First-principles data

compound  case  functional  remark  result
Si(100)-(2×1), with one Cl on each dimer atom  etch step (*Si)2(*SiCl)SiCl + H(g) → (*Si)2SiHCl + *SiCl• (H• breaking the Si-Si dimer bond), 1.18 nm² cell  r²SCAN+rVV10  not checked against measurements  pre-reaction adsorption energy, negative for a bound state -0.07 eV; energy of the product relative to the separated reactants -1.29 eV
amorphous SiO₂ slab with an areal density of 4.1 OH per nm²  etch step (*O)3Si(OH) + HCl(g) → (*O)2SiCl(OH) + *OH (HCl breaking the Si-O back bond), at a site where one Si atom starts bonded to O at 1.60, O at 1.63, O at 1.64, O at 1.64 Å, 1.45 nm² cell  rev-vdW-DF2//r²SCAN+rVV10  not checked against measurements; one patch of a glass that a learned potential made; one site of one small amorphous model; the surface is metastable, as it has a lower form  pre-reaction adsorption energy, negative for a bound state -0.33 eV; energy of the product relative to the separated reactants -0.42 eV; energy change of reaction from isolated reactants to product, best site found -1.01 eV
otherwise H-covered Ge(001)-2×1  reaction SiH2Cl2(g) → SiH2Cl* + Cl* (dissociative adsorption) at the two atoms of one dimer (bare Ge and bare Ge), 2.56 nm² cell  rev-vdW-DF2//r²SCAN+rVV10  not checked against measurements  adsorption energy prior to reaction, negative for binding -0.40 eV; E(product) − E(separated reactants) -1.28 eV
Si0.5Ge0.5(100)-(2×1), with one H on each dimer atom  etch step (*Ge)Ge(OH)3 + H2O(g) → *GeH + Ge(OH)4(g) (H2O breaking the last Ge-Ge back bond; once the site has reacted with 2 H2O), 1.22 nm² cell  rev-vdW-DF2//r²SCAN+rVV10  not checked against measurements; one random arrangement of the alloy  pre-reaction adsorption energy, negative for a bound state -0.43 eV; energy of reaction between the separated reactants and the separated products 0.33 eV; energy of reaction from the isolated reactants to the adsorbed products, without desorption -0.12 eV; energy to desorb the gaseous product 0.45 eV
(10-10)-oriented β-Si₃N₄ covered by NH₂ and NH species at respective areal densities of 4.5 and 4.5 per nm²  etch step (*N)3Si(NH2) + HF(g) → (*N)3SiF + NH3(g) (HF replacing NH2), 1.32 nm² cell  HSE06-D3(BJ)//r²SCAN+rVV10  not checked against measurements  pre-reaction adsorption energy (negative = favorable) -0.81 eV; net energy change from isolated reactants to isolated products -0.90 eV; energy of reaction for the most favourable site examined, with reactants and products at infinite separation -1.01 eV; ΔE_rxn from isolated reactants to adsorbed products (before desorption) -1.33 eV; E_des of the gaseous product 0.43 eV
Si(001)-(2×1):H with one C atom immediately below the reaction site, which is itself not part of the H coverage  reaction SiHCl3(g) → SiHCl2* + Cl* (dissociative adsorption) at the two atoms of one dimer (bare Si and bare Si), 2.36 nm² cell  HSE06-D3(BJ)//r²SCAN+rVV10  not checked against measurements  adsorption energy prior to reaction, negative for binding -0.59 eV; E(product) − E(separated reactants) -2.86 eV
pristine GaN(11-20)  reaction N2H4(g) → N2H3* + H* (dissociative adsorption; N2H3 goes to the Ga atom and H to the N atom) at two bonded surface atoms (bare Ga and bare N), 1.14 nm² cell  rev-vdW-DF2//r²SCAN+rVV10  not checked against measurements  adsorption energy prior to reaction (negative values indicate binding) -1.98 eV; E(product) − E(separated reactants) -1.94 eV
bare α-Al2O3(0001)  ligand transfer O* + COCl2 → O-COCl* + Cl*, which hands Cl to a top Al atom (originally bonded to 3 O), 1.37 nm² cell  RPBE//r²SCAN+rVV10  not checked against measurements  pre-reaction adsorption energy, negative for a bound state -0.25 eV; energy of the product relative to the separated reactants -1.91 eV; energy change of reaction from isolated reactants to product, best site found -1.88 eV
clean (-111)-oriented slab of monoclinic HfO₂  etch step *HfBr + HBr(g) → *HfBr-Br + H (on 1 O) (HBr splitting its H-Br bond; once the site has reacted with 1 HBr), 1.31 nm² cell  rev-vdW-DF2//r²SCAN+rVV10  not checked against measurements  pre-reaction adsorption energy, negative for a bound state -0.68 eV
F-terminated m-ZrO₂(-111) (18.0 F nm⁻²)  ligand transfer F* + TiCl4 → Cl* + TiFCl3, which hands Cl to a top Zr atom (originally bonded to 5 F and 3 O), 1.33 nm² cell  RPBE//r²SCAN+rVV10  not checked against measurements; the starting site has a lower form; the surface is metastable, as it has a lower form  pre-reaction adsorption energy, negative for a bound state 1.52 eV; energy of reaction from the isolated reactants to the adsorbed products, without desorption 1.31 eV; ΔE (separated reactants → separated products, most stable surface structure found) 0.30 eV
clean InP(001) with the (2×4) mixed-dimer reconstruction  reaction GaCl3(g) → GaCl2* + Cl* (dissociative adsorption; GaCl2 goes to the P atom and Cl to the In atom) at the two atoms of one dimer (bare In and bare P), 2.77 nm² cell  r²SCAN+rVV10  not checked against measurements  adsorption energy prior to reaction, negative for binding -2.11 eV; E(product) − E(separated reactants) -1.67 eV
bare W(110) surface  etch step SF6(g) → 3 F (each on 1 W) + SF3 (near the surface, with no covalent bond to it), where the SF3 is held as a cation (SF6 breaking its S-F bond), 1.13 nm² cell  rev-vdW-DF2//r²SCAN+rVV10  not checked against measurements  pre-reaction adsorption energy, negative for a bound state -0.19 eV; energy of the product relative to the separated reactants -4.48 eV
clean GaP(110)  reaction Mg(C5H5)2(g) → MgC5H5* + C5H5* (dissociative adsorption; MgC5H5 goes to the P atom and C5H5 to the Ga atom) at two bonded surface atoms (bare Ga and bare P), 1.25 nm² cell  HSE06-D3(BJ)//r²SCAN+rVV10  not checked against measurements  adsorption energy prior to reaction, negative for binding -1.51 eV; E(product) − E(separated reactants) -1.03 eV
pristine NiAl(110) surface  etch step NF3(g) → F (on 1 Al) + 2 F (each on 2 Al) + N (on 2 Al and 2 Ni) (NF3 breaking its N-F bond), 0.92 nm² cell  r²SCAN+rVV10  not checked against measurements  pre-reaction adsorption energy, negative for a bound state -0.15 eV; energy of the product relative to the separated reactants -10.31 eV
clean AlN(0001)-(2×2) with Al adatoms  reaction C3H8(g) → CH(CH3)2* + H* (dissociative adsorption; CH(CH3)2 goes to the Al rest atom and H to the Al adatom) at an adatom and the nearest rest atom (bare Al and bare Al), 1.00 nm² cell  rev-vdW-DF2//r²SCAN+rVV10  not checked against measurements  adsorption energy prior to reaction, negative for binding -0.25 eV; E(product) − E(separated reactants) -0.49 eV; product energy referenced to the separated reactants, at the energetically preferred site found -0.75 eV
(10-14) surface of MgCl₂  ligand transfer Cl* + HCOOH → HCOO* + HCl, which hands HCOO to a top Mg atom (originally bonded to 5 Cl), 1.56 nm² cell  rev-vdW-DF2//r²SCAN+rVV10  not checked against measurements  pre-reaction adsorption energy, negative for a bound state -0.97 eV; energy of reaction between the separated reactants and the separated products 0.03 eV; energy of reaction from the isolated reactants to the adsorbed products, without desorption -0.28 eV; energy to desorb the gaseous product 0.30 eV; ΔE (separated reactants → separated products, most stable surface structure found) -0.13 eV
H-covered 2×2 In₀.₅Ga₀.₅P(001) surface  reaction Al(CH3)3(g) + H* → Al(CH3)2* + CH4(g) (exchange with a surface group; the molecule's C atom bonds to the surface group's H atom, and the rest of the molecule stays on the surface) at a surface P atom, one H on each dimer, 1.28 nm² cell  ωB97M-V//r²SCAN+rVV10  not checked against measurements; one random arrangement of the alloy  adsorption energy prior to reaction, negative for binding -1.18 eV; E(separated products) − E(separated reactants) -0.89 eV; energy of reaction from isolated reactants to adsorbed products, before any product desorbs -1.19 eV; desorption energy of the volatile product 0.30 eV
hydroxylated ZnO (wurtzite) (0001), 5.6 bridging OH/nm^2  reaction O-H* + InEt3 → O-InEt2* + C2H6 (first ligand exchange), 1.08 nm² cell  rev-vdW-DF2//r²SCAN+rVV10  not checked against measurements; the polar slab has an unscreened field  adsorption energy prior to reaction, negative for binding -1.50 eV; E(separated products) − E(separated reactants) -1.91 eV; energy of reaction from isolated reactants to isolated products, at the best site identified -2.16 eV; energy of reaction from isolated reactants to adsorbed products, before any product desorbs -2.22 eV; desorption energy of the volatile product 0.31 eV